CdAg4Ge2S7 in Cc by DFT-HSE06 → calculated maximum bandgap in the neighbourhood of the Fermi energy 1.865 eV, calculated HOMO-LUMO gap 1.865 eV
HgLiCsTe2 in I-4m2 by DD-RSH-CAM → calculated maximum bandgap in the neighbourhood of the Fermi energy 1.809 eV, calculated HOMO-LUMO gap 1.809 eV
ordered Mg0.5Hg0.5Te in P-4m2, H_i^0, 32-atom cell by DFT-PBEsol → calculated maximum bandgap in the neighbourhood of the Fermi energy 0.594 eV, calculated HOMO-LUMO gap 0.000 eV
half-Heusler VRuSb in F-43m, Os substituting for Ru, 1 in 8 by SCAN+rVV10 → calculated maximum bandgap in the neighbourhood of the Fermi energy 0.408 eV, calculated HOMO-LUMO gap 0.408 eV
magnesium sesquicarbide in C2/m by RS-DDH → calculated maximum bandgap in the neighbourhood of the Fermi energy 2.478 eV, calculated HOMO-LUMO gap 2.478 eV
KMnF3 in I4/mcm, Cu substituting for Mn, 1 in 8 by HISS (remark: doubtful) → calculated maximum bandgap in the neighbourhood of the Fermi energy 3.973 eV
ReW2NbSe8 in Imm2, V_W^0, 24-atom cell by HSE06+D3(BJ) → calculated maximum bandgap in the neighbourhood of the Fermi energy 0.237 eV, calculated HOMO-LUMO gap 0.237 eV
AlIn2ScN4 in R3m, Hg_Al, 1 in 4 by DFT-HSE06 → calculated maximum bandgap in the neighbourhood of the Fermi energy 1.082 eV, calculated HOMO-LUMO gap 0.000 eV, M_tot per cell 1 μ_B, maximum local spin moment 0.200 μ_B
NbRbAsO5Cl in P4/nmm, Ta_Nb, 1 in 4 by HISS → calculated maximum bandgap in the neighbourhood of the Fermi energy 5.766 eV, calculated HOMO-LUMO gap 5.766 eV
low-pressure magnesium boron nitride by SCAN0 → calculated maximum bandgap in the neighbourhood of the Fermi energy 3.414 eV, calculated HOMO-LUMO gap 3.414 eV
MgC2 in P42/mnm by DD-RSH-CAM → calculated maximum bandgap in the neighbourhood of the Fermi energy 4.883 eV, calculated HOMO-LUMO gap 4.883 eV
Na2AuSb in Cmcm by DFT-HSE06 → calculated maximum bandgap in the neighbourhood of the Fermi energy 0.624 eV, calculated HOMO-LUMO gap 0.624 eV